{"compound": "Pd-In-Al compound Pd2InAl", "space_group": "P4/mmm, #123", "method": "r2SCAN", "bulk modulus K [GPa]": 146}
{"compound": "Ag5Al", "space_group": "Pmmn", "method": "r2SCAN", "4d orbital population per Ag atom (occupied states)": 9.8, "occupied Ag 4d band center relative to the Fermi level [eV]": -5.09, "3p orbital population per Al atom (occupied states)": 2.7, "occupied Al 3p band center relative to the Fermi level [eV]": -3.44}
{"compound": "Sr-Au-Sn compound Sr4Au3Sn", "space_group": "Pmm2, #25", "method": "r2SCAN", "N(EF) including spin-orbit coupling [per eV per atom]": 0.66}
{"compound": "La-Cu compound La2Cu", "space_group": "Cmcm, #63", "method": "r2SCAN", "imaginary part of the interband dielectric function at 0.5 eV": 84, "imaginary part of the interband dielectric function at 0.75 eV": 55, "imaginary part of the interband dielectric function at 1 eV": 42, "imaginary part of the interband dielectric function at 1.25 eV": 34, "imaginary part of the interband dielectric function at 1.5 eV": 29, "imaginary part of the interband dielectric function at 2 eV": 19}